crystal & case & theory & remark & result \\
\hline
surface reaction in which Ir(cod)(Cp)* and O* give Ir(cyclo[CH$_2$CH$_2$CHCHCH$_2$CHCHCH])(Cp)* and OH* on an Ir(100) slab & cod: 1,5-cyclooctadiene & r2SCAN+rVV10//rev-vdW-DF2 & this method puts whole depositions too far uphill; an adsorbate's ring lies on the surface, and has nearly left its metal & reaction energy E$_{rxn}$, non-interacting separate adsorbates -3.83 eV \\
the reaction Co(CO)2(NO)* → Co(CO)2* + NO* on Co/Si-terminated CoSi2(110) & - & RPBE//rev-vdW-DF2 & this method puts whole depositions too far uphill & reaction energy E$_{rxn}$, non-interacting separate adsorbates -0.55 eV \\
surface reaction CCHCCCHCHCC_ads → CHCCCHCHCC_ads + C$_{ads}$ over Rh(100) & - & rev-vdW-DF2 & not checked against measurements & reaction energy E$_{rxn}$, non-interacting separate adsorbates -0.58 eV \\
surface reaction CH$_2$CCHC* → CHCCHC* + H* over θ-CuAl$_2$(101) (Al/Cu termination) & - & optB88-vdW//rev-vdW-DF2 & not checked against measurements & reaction energy E$_{rxn}$, non-interacting separate adsorbates 0.66 eV \\
surface step Zr(CH$_3$CH(CH$_2$)CH$_3$)F$_3$* → ZrF$_3$* + CH$_3$CH(CH$_2$)CH$_3$* on ZrAl$_3$(110) (D023 structure, Al-terminated) & - & r2SCAN+rVV10//rev-vdW-DF2 & this method puts whole depositions too far uphill & reaction energy E$_{rxn}$, non-interacting separate adsorbates 0.66 eV \\
the reaction Pt(Cp)* + H* → Pt* + CpH* on Pt(111) & - & RPBE//rev-vdW-DF2 & this method puts whole depositions too far uphill & reaction energy E$_{rxn}$, non-interacting separate adsorbates 0.81 eV \\
low-cristobalite SiO$_2$(101) carrying 4.9 single (Q³) SiOH groups per 100 Å² & reaction In-O-H* + SiCl4 → In-O-SiCl3* + HCl (next cycle's ligand exchange; following O-H* + InMe3 → O-InMe2* + CH4 and then O-InMe2* + H2O → O-InMe(OH)* + CH4 and then O-InMe(OH)* + H2O → O-In(OH)2* + CH4; the grafted In is bonded to one O and one OH of the surface), 1.63 nm² cell & HSE06-D3(BJ)//r2SCAN+rVV10 & not checked against measurements; other bonds change too; the starting surface has a lower form & E$_{rxn}$ (non-interacting reactants to non-interacting products) -0.53 eV; energy of reaction with all products still adsorbed, relative to the isolated reactants -1.01 eV; energy change on desorption of the product molecule (adsorbed → gas) 0.47 eV \\
reaction Ni(EtCp)* → Ni(cyclo[C(CHCH3)CHCHCHCH])* + H* on Ni/Si-terminated NiSi(010) (axes b < a < c) & - & optB88-vdW//rev-vdW-DF2 & this method puts whole depositions too far uphill; a bond is so stretched that an adsorbate may be little more than its pieces & reaction energy E$_{rxn}$, non-interacting separate adsorbates -0.39 eV \\
the reaction Al(N(CH3)2)Cl* → Al(N(CH3)2)* + Cl* on Al/Ru-terminated RuAl(110) & - & rev-vdW-DF2 & this method puts whole depositions too far uphill & reaction energy E$_{rxn}$, non-interacting separate adsorbates 0.25 eV \\
H-passivated Si(110) & reaction H* + H* → H2(g) (recombinative desorption) at two top atoms that face each other across a trough (Si-H and Ge-H), 1.25 nm² cell & rev-vdW-DF2//r2SCAN+rVV10 & not checked against measurements & reaction energy including product desorption 1.91 eV; energy change of reaction up to the adsorbed products 1.88 eV; energy needed to release the adsorbed product into the gas phase 0.03 eV \\
dissociation of adsorbed Ni(CH$_2$CHCH$_2$) into adsorbed Ni and adsorbed CH$_2$CHCH$_2$ on the Al-terminated Ni$_2$Al$_3$(10$\bar{1}$1) surface & - & r2SCAN+rVV10//rev-vdW-DF2 & this method puts whole depositions too far uphill & reaction energy E$_{rxn}$, non-interacting separate adsorbates 0.36 eV \\
the reaction HfBr2* → HfBr* + Br* on Si-terminated HfSi(210) (axes b < c < a) & - & RPBE//rev-vdW-DF2 & this method puts whole depositions too far uphill & reaction energy E$_{rxn}$, non-interacting separate adsorbates 0.98 eV \\
reaction Ru(chd)(CO)3* + O* → Ru(cyclo[CH2CHCHCHCHCH])(CO)3* + OH* on Ru(10-15) & chd: 1,3-cyclohexadiene & RPBE//rev-vdW-DF2 & this method puts whole depositions too far uphill; an adsorbate's ring lies on the surface, and has nearly left its metal & reaction energy E$_{rxn}$, non-interacting separate adsorbates 0.13 eV \\
CH$_2$CCH$_2$* → CH$_2$CCH* + H* step on a η2-CuAl(001) slab with Al/Cu termination, Miller indices referred to axes b < c < a & - & rev-vdW-DF2 & not checked against measurements & reaction energy E$_{rxn}$, non-interacting separate adsorbates 0.84 eV \\